Simulation summary

With r2SCAN, we obtain for CaN₈Sr₃Zr₄ [C2/m] a formation energy per atom of -1.35 eV per atom. Calculations on Al₅As₄GaN₂ [Cm] with PBEsol yield a formation energy per atom of -0.38 eV per atom. Calculations on AlBa₂Ca₄Pb [P-1] with r2SCAN yield a formation energy per atom of -0.32 eV per atom. Calculations on BeZn2SSe2 [Imm2] with PBEsol yield a formation energy per atom of -0.74 eV per atom. Calculations on ZrAg4 [I4/m] with PBEsol yield a formation energy per atom of -0.08 eV per atom. Calculations on RuPt2Al4 [R-3m] with LDA (remark: doubtful: it includes the strain energy of another functional's geometry) yield a formation energy per atom of -0.96 eV per atom. With r2SCAN, we obtain for Nb₂O₆V [C2/m] a formation energy per atom of -2.80 eV per atom. With LDA, we obtain for Ga₄O₇Sr [C2/c] (remark: doubtful: it includes the strain energy of another functional's geometry) a formation energy per atom of -2.42 eV per atom. With rev-vdW-DF2, we obtain for a sheet of HfSeTe [P-3m1] (1 layer) a formation energy per atom of -1.00 eV per atom. With r2SCAN, we obtain for CaMgO₈Y₂ [Cm] a formation energy per atom of -2.49 eV per atom. With LDA, we obtain for B₂CV₆ [R-3] (remark: doubtful: it includes the strain energy of another functional's geometry) a formation energy per atom of -0.25 eV per atom. With r2SCAN, we obtain for CdMg₂Se₃ [Cc] a formation energy per atom of -1.23 eV per atom. With MACE-MPA-0 (machine-learned potential), we obtain for Cu₄GeHg₂PbS₆Se₂ [Cm] a formation energy per atom of -0.23 eV per atom. Calculations on NbSi₃Ta₃ [Cmcm] with SevenNet-l3i5 (machine-learned potential) yield a formation energy per atom of -0.36 eV per atom. With HSE06, we obtain for Ga₃Ir₂NiTi₃ [P-62m] (remark: doubtful: it includes the strain energy of another functional's geometry) a formation energy per atom of -0.88 eV per atom. Calculations on MgTiTa [P4/nmm] with r2SCAN yield a formation energy per atom of 0.06 eV per atom. Calculations on K3ScTa2O9 [P-3m1] with PBEsol yield a formation energy per atom of -2.51 eV per atom. Calculations on CaMgPSbSr [Cmc2₁] with HSE06 yield a formation energy per atom of -1.11 eV per atom. With PET-OMAD-S (machine-learned potential), we obtain for HgS₂TeZn₂ [P3m1] a formation energy per atom of -0.44 eV per atom. With MACE-MPA-0 (machine-learned potential), we obtain for Ba₂I₂MgS₂ [I4/mmm] a formation energy per atom of -1.85 eV per atom. With r2SCAN+rVV10, we obtain for HfPtSe₆Zr [Cm] a formation energy per atom of -1.14 eV per atom. With PET-OMat-S (machine-learned potential), we obtain for Ga₃InPt₂ [Pn-3m] a formation energy per atom of -0.50 eV per atom. With PBEsol, we obtain for S₈TiV₃ [Immm] a formation energy per atom of -0.94 eV per atom. With LDA, we obtain for an atomically thin sheet of Se₆TeTi₂ [C2/m] (thickness 1 layer) (remark: doubtful: it includes the strain energy of another functional's geometry) a formation energy per atom of -0.66 eV per atom. With r2SCAN, we obtain for Hf₃O₁₂Pb₄Ti [Pm] a formation energy per atom of -2.71 eV per atom. With PBEsol, we obtain for Hg₃Te₄Zn [I-42m] a formation energy per atom of -0.21 eV per atom. With r2SCAN, we obtain for NbO₂ [P2₁/c] a formation energy per atom of -2.85 eV per atom. As measured, NbO2 (I41/a) has a formation enthalpy of -796.2 kJ/mol, or -2.751 eV/atom (298 K). Calculations on Ge₄Nb₄TaTi [P4/m] with r2SCAN yield a formation energy per atom of -0.54 eV per atom. Calculations on In₃La₂Te₆Y [C2/m] with HSE06 yield a formation energy per atom of -1.21 eV per atom. With HSE06, we obtain for Al₃CuTi₂ [P6₃/mmc] (remark: doubtful) a formation energy per atom of -0.43 eV per atom. Calculations on ZrIrSi [Pnma] with PBEsol yield a formation energy per atom of -1.17 eV per atom. Calculations on GaNi₈Pt₂ [C2/m] with PBEsol yield a formation energy per atom of -0.15 eV per atom.